First-principles data

Calculations on rhombohedral RbBrCl2 (space group R-3m) (-1% biaxial strain parallel to (0001)) with hybrid DFT (HSE06) yield a strain normal to the (0001) plane of 0.420 %.
Calculations on rhombohedral V2Ti2C3 (space group R3m) (-2% biaxial strain parallel to (0001)) with DFT (r2SCAN) yield a strain normal to the (0001) plane of 1.141 %.
With hybrid DFT (HSE06), we obtain for Al6N5As (space group R3) (+0.5% biaxial strain in the (0001) plane) a strain normal to the (0001) plane of -0.275 %.
With DFT (r2SCAN), we obtain for rhombohedral GaNiMg2O6 (space group R3) (+0.5% biaxial strain parallel to (0001)) a strain normal to the (0001) plane of -0.486 %.
With DFT (r2SCAN), we obtain for rhombohedral ZnRu4Hf3 (space group R-3m) (+3% biaxial strain parallel to (0001)) a strain normal to the (0001) plane of -2.279 %.
With DFT (r2SCAN), we obtain for hexagonal SnGa5Ba5 (space group P-6m2) (+1.2% biaxial strain parallel to (0001)) a strain normal to the (0001) plane of -0.806 %.
With DFT (r2SCAN), we obtain for trigonal Al6PtCoNb4 (space group P-3m1) (-1.6% biaxial strain parallel to (0001)) a strain normal to the (0001) plane of 1.160 %.
Calculations on WSSe (space group P3m1) (+0.75% biaxial strain in the (0001) plane) with HSE06+D3 yield a strain normal to the (0001) plane of -0.357 %.
With hybrid DFT (HSE06), we obtain for trigonal CdPb5SeTe5 (space group P3m1) (-1.6% biaxial strain parallel to (0001)) a strain normal to the (0001) plane of 1.403 %.
With DFT (r2SCAN), we obtain for rhombohedral SbInF6 (space group R-3) (-2.25% biaxial strain parallel to (0001)) a strain normal to the (0001) plane of 1.670 %.
Calculations on trigonal Sn3S3Se2Te (space group P3m1) (+1.6% biaxial strain parallel to (0001)) with r²SCAN+D3(BJ) yield a strain normal to the (0001) plane of -1.559 %.
With DFT (r2SCAN), we obtain for trigonal Zr2Hf2CN3 (space group P3m1) (-1.5% biaxial strain parallel to (0001)) a strain normal to the (0001) plane of 0.617 %.
With DFT (r2SCAN), we obtain for trigonal SnGe4Si7 (space group P3m1) (-1.5% biaxial strain parallel to (0001)) a strain normal to the (0001) plane of 0.660 %.
With r²SCAN+D3(BJ), we obtain for trigonal Sn2TaSSe5 (space group P3m1) (-0.75% biaxial strain parallel to (0001)) a strain normal to the (0001) plane of 0.505 %.
Calculations on hexagonal Ga2Ni4YLa (space group P-6m2) (+1.2% biaxial strain parallel to (0001)) with DFT (r2SCAN) yield a strain normal to the (0001) plane of -1.398 %.
Calculations on rhombohedral GaLuB2O6 (space group R-3) (+3% biaxial strain parallel to (0001)) with DFT (r2SCAN) yield a strain normal to the (0001) plane of -2.891 %.